Simulation summary

We ran r²SCAN on HSE06 geometries on rhenium incorporated on the silicon sublattice (ReSi) in 4H-SiC (4H polytype, charge 0, spin 1/2, on the hexagonal site of Si, about Cs symmetry, nucleus: C with 3 Si at 1.86 to 1.87 Å and 1 Re at 2.01 Å, 2.01 Å from the atom with the most spin) (remark: a mean over unlike nuclei or directions; in a test radical the isotropic part was over 25% off the all-electron value) and found that its isotropic HFCC for ¹³C is -6.92 MHz and its ¹³C anisotropic hyperfine parameter b (A∥ = a + 2b) is 2.90 MHz. When substitutional lithium (LiC) in cubic diamond (C) (charge -1, spin 1, about Cs symmetry, nucleus: C with 3 C at 1.49 Å and 1 Li at 1.81 Å, with the most spin, mean of 2 alike) is calculated with PBEsol on HSE06 geometries, the isotropic HFCC for ¹³C is 45.7 MHz, the ¹³C anisotropic hyperfine parameter b (A∥ = a + 2b) is 23.4 MHz and the atomic spin population (Voronoi partitioning) is 0.389 electrons.